First-principles data

Ti3HfSb2 (space group I4mm) by r2SCAN => formation energy -0.55 eV/atom
Ni2Mn3O8 (space group C2/m) by PBEsol => formation energy -1.43 eV/atom
CaMn2F6 (space group P42/mnm) by r²SCAN+rVV10 => formation energy -3.33 eV/atom
TiTeS (space group P-3m1) by r²SCAN+rVV10 => formation energy -1.14 eV/atom